DFT results

We ran r2SCAN on r2SCAN+rVV10 geometries on a C atom (in CH3AlCl; bonded to 3 H and Al) of reacted AlMe2Cl (split into CH3AlCl (on O) and CH3 (on Si)) on surface of dried amorphous SiO$_2$, with exposed Si atoms under strain and 1.4 free OH per square nanometre (surface coverage 0.69 nm⁻²) (remark: one small patch, and a learned potential made the glass; the surface is metastable, as it has a lower form; other products may be lower) and found that its ground-state Bader charge of C is -0.71 e, its C Bader charge (core-hole state, incl. hole charge) is -1.40 e and its adsorbate Bader electron gain in the core-hole state (overstates charge transfer) is 0.10.
When a C atom (bonded to 3 H and C; one of 2 alike) of intact adsorbed iPrOH on F-terminated m-HfO$_2$($\bar{1}$11) (18.3 F nm⁻²) (surface coverage 0.76 nm⁻²) is calculated with r2SCAN on r2SCAN+rVV10 geometries (remark: the surface is metastable, as it has a lower form; a bond of the surface opens), the ground-state Bader charge of C is -0.04 e, the C Bader charge (core-hole state, incl. hole charge) is -1.09 e and the adsorbate Bader electron gain in the core-hole state (overstates charge transfer) is 0.08.
We ran r2SCAN on r2SCAN+rVV10 geometries on a C atom (in CF; bonded to F, and to 4 Mo of the surface) of reacted CF2 (split into CF (on Mo) and F (on Mo)) on adsorbate-free Mo(110) (surface coverage 0.89 nm⁻²) (remark: other products may be lower) and found that its ground-state Bader charge of C is -0.33 e, its C Bader charge (core-hole state, incl. hole charge) is -0.69 e and its adsorbate Bader electron gain in the core-hole state (overstates charge transfer) is 1.08.
We ran r2SCAN on r2SCAN+rVV10 geometries on a C atom (in C14H17Ru; bonded to 3 C and Ru; one of 2 alike) of reacted Ru(EtCp)2 (split into C14H17Ru (on Al and Ru) and H (on Ru)) on clean RuAl(110) surface (surface coverage 1.00 nm⁻²) (remark: other products may be lower) and found that its ground-state Bader charge of C is -0.13 e, its C Bader charge (core-hole state, incl. hole charge) is -1.17 e, its adsorbate Bader electron gain in the core-hole state (overstates charge transfer) is 0.85 and its highest minus lowest initial-state C 1s core-level shift (CLS) among like atoms is 0.30 eV.
We ran r2SCAN on r2SCAN+rVV10 geometries on a C atom (in a molecule with no bond to the surface; bonded to 2 C and S) of intact adsorbed PhSH on amorphous Al$_2$O$_3$ with a surface OH density of 7.2 nm⁻² (surface coverage 0.90 nm⁻²) (remark: one small patch, and a learned potential made the glass; the surface is metastable, as it has a lower form) and found that its ground-state Bader charge of C is -0.16 e, its C Bader charge (core-hole state, incl. hole charge) is -1.25 e and its adsorbate Bader electron gain in the core-hole state (overstates charge transfer) is 0.10.
When a C atom (in C8H8O2Ru; bonded to 2 H and 2 C; one of 2 alike) of reacted tricarbonyl(1,3-cyclohexadiene)ruthenium (split into C8H8O2Ru (on Ru) and CO (on Ru)) on adsorbate-free Ru(0001) (surface coverage 0.99 nm⁻²) is calculated with r2SCAN on r2SCAN+rVV10 geometries (remark: other products may be lower; a charge-transfer final state, so the main line may lie higher), the C Bader charge (core-hole state, incl. hole charge) is -1.05 e and the adsorbate Bader electron gain in the core-hole state (overstates charge transfer) is 0.73.
When a C atom (bonded to 2 H, C and Al; one of 3 alike) of intact adsorbed AlEt3 on NH$_2$/NH-terminated a-Si$_3$N$_4$ (4.3 NH$_2$ nm⁻², 4.3 NH nm⁻²) (surface coverage 0.86 nm⁻²) is calculated with r2SCAN on r2SCAN+rVV10 geometries (remark: one small patch, and a learned potential made the glass; the surface is metastable, as it has a lower form), the ground-state Bader charge of C is -0.61 e, the C Bader charge (core-hole state, incl. hole charge) is -1.27 e, the adsorbate Bader electron gain in the core-hole state (overstates charge transfer) is 0.08 and the highest minus lowest initial-state C 1s core-level shift (CLS) among like atoms is 0.38 eV.
When a C atom (bonded to H, 2 C and Hf; one of 5 alike) of intact adsorbed HfCp(NMe2)3 on bare NiAl(110) (coverage 1.08 per nm²) is calculated with r2SCAN on r2SCAN+rVV10 geometries, the ground-state Bader charge of C is -0.27 e and the highest minus lowest initial-state C 1s core-level shift (CLS) among like atoms is 0.30 eV.
We ran r2SCAN on r2SCAN+rVV10 geometries on a C atom (in CH3Ga; bonded to 3 H and Ga) of reacted GaMe3 (split into CH3Ga (on Rh) and 2 × CH3 (on Rh)) on adsorbate-free Rh(111) (surface coverage 1.01 nm⁻²) (remark: other products may be lower) and found that its ground-state Bader charge of C is -0.34 e, its C Bader charge (core-hole state, incl. hole charge) is -1.21 e and its adsorbate Bader electron gain in the core-hole state (overstates charge transfer) is 0.81.
When a C atom (in C9H24HfN3; bonded to 3 H and N; one of 3 alike) of the adsorbed product of the step Si-H* + Hf(NEtMe)4 → Si-Hf(NEtMe)3* + HNEtMe on Si$_{0.5}$Ge$_{0.5}$(100)-2×1 with 1 ML of H (one on every dimer atom) (surface coverage 0.82 nm⁻²) is calculated with r2SCAN on r2SCAN+rVV10 geometries (remark: one random arrangement of the alloy; the product may have lower forms), the ground-state Bader charge of C is 0.39 e, the C Bader charge (core-hole state, incl. hole charge) is -0.76 e, the adsorbate Bader electron gain in the core-hole state (overstates charge transfer) is 0.14 and the highest minus lowest initial-state C 1s core-level shift (CLS) among like atoms is 0.23 eV.
We ran r2SCAN on r2SCAN+rVV10 geometries on a C atom (bonded to 2 H, C and S) of intact adsorbed EtSH on clean AlN(10$\bar{1}$0) surface (surface coverage 1.08 nm⁻²) (remark: at best metastable, as a reacted form is lower) and found that its ground-state Bader charge of C is -0.13 e, its C Bader charge (core-hole state, incl. hole charge) is -1.06 e and its adsorbate Bader electron gain in the core-hole state (overstates charge transfer) is 0.23.
We ran r2SCAN on r2SCAN+rVV10 geometries on a C atom (in C5H8O2; bonded to 3 H and C; one of 2 alike) of reacted acetylacetone (enol) (inserted into a surface Si-Si bond) on Si(100)-(2×1), with one NH2 and one H on each dimer, and every NH2 on the same side of the row (coverage 0.85 per nm²) (remark: other products may be lower) and found that its ground-state Bader charge of C is -0.01 e, its C Bader charge (core-hole state, incl. hole charge) is -1.13 e, its adsorbate Bader electron gain in the core-hole state (overstates charge transfer) is 0.15 and its highest minus lowest initial-state C 1s core-level shift (CLS) among like atoms is 0.07 eV.
We ran r2SCAN on r2SCAN+rVV10 geometries on a C atom (in a molecule with no bond to the surface; bonded to 3 H and C; one of 2 alike) of intact adsorbed Ru(EtCp)2 on amorphous InGaZnO$_4$ with a surface OH density of 6.9 nm⁻² (surface coverage 0.86 nm⁻²) (remark: one small patch, and a learned potential made the glass; the surface is metastable, as it has a lower form) and found that its ground-state Bader charge of C is -0.05 e, its C Bader charge (core-hole state, incl. hole charge) is -1.12 e, its adsorbate Bader electron gain in the core-hole state (overstates charge transfer) is 0.07 and its highest minus lowest initial-state C 1s core-level shift (CLS) among like atoms is 0.05 eV.
We ran r2SCAN on r2SCAN+rVV10 geometries on a C atom (in CHO2; bonded to H and 2 O) of reacted HCOOH (split into CHO2 (on Ta) and H (on N)) on clean, distorted cubic TaN(100) surface (surface coverage 0.65 nm⁻²) (remark: the thin slab distorts; the surface is metastable, as it has a lower form; other products may be lower) and found that its ground-state Bader charge of C is 1.65 e, its C Bader charge (core-hole state, incl. hole charge) is 0.36 e and its adsorbate Bader electron gain in the core-hole state (overstates charge transfer) is 1.06.
We ran r2SCAN on r2SCAN+rVV10 geometries on a C atom (in C2H5S; bonded to 3 H and C) of reacted EtSH (split into C2H5S (on In) and H (on O)) on clean In$_2$O$_3$(111) (bixbyite, space group Ia-3) (surface coverage 0.56 nm⁻²) (remark: other products may be lower) and found that its ground-state Bader charge of C is 0.10 e, its C Bader charge (core-hole state, incl. hole charge) is -1.10 e and its adsorbate Bader electron gain in the core-hole state (overstates charge transfer) is 0.18.
When a C atom (bonded to H and 2 C; one of 5 alike) of intact adsorbed aniline on clean Si-Co-Si trilayer-terminated CoSi$_2$(111) (surface coverage 0.91 nm⁻²) is calculated with r2SCAN on r2SCAN+rVV10 geometries, the ground-state Bader charge of C is 0.01 e, the C Bader charge (core-hole state, incl. hole charge) is -1.26 e, the adsorbate Bader electron gain in the core-hole state (overstates charge transfer) is 0.64 and the highest minus lowest initial-state C 1s core-level shift (CLS) among like atoms is 0.24 eV.
When a C atom (in C6H18HfN3; bonded to 3 H and N; C-N 1.45 Å) of the adsorbed product of the step Hf(NMe2)4 → Hf(NMe2)3* + NMe2* on adsorbate-free Ir(111) (surface coverage 0.98 nm⁻²) is calculated with r2SCAN on r2SCAN+rVV10 geometries (remark: the product may have lower forms), the ground-state Bader charge of C is 0.39 e.
When a C atom (bonded to 3 H and C) of gaseous tricarbonyl(methylcyclopentadienyl)manganese (Mn(MeCp)(CO)3) (isolated molecule) is calculated with r2SCAN on r2SCAN+rVV10 geometries, the ground-state Bader charge of C is 0.07 e and the C Bader charge (core-hole state, incl. hole charge) is -1.12 e.
We ran r2SCAN on r2SCAN+rVV10 geometries on a C atom (bonded to 3 H and N; one of 6 alike) of intact adsorbed SiH(NMe2)3 on adsorbate-free Cu(111) (surface coverage 1.14 nm⁻²) and found that its ground-state Bader charge of C is 0.41 e, its C Bader charge (core-hole state, incl. hole charge) is -0.77 e and its adsorbate Bader electron gain in the core-hole state (overstates charge transfer) is 0.41.
When the C$_{\mathrm{O}}$–C$_{\mathrm{O}}$ complex in monoclinic Ga$_2$O$_3$ (charge +2, on the O site with 3 Ga at 1.84 to 1.94 Å, atom: C with 1 C at 1.25 Å and 1 Ga at 2.01 Å, part of the defect) is calculated with r2SCAN (remark: leaves out electrons in basins with no nucleus), the ground-state Bader charge of C is -0.08 e.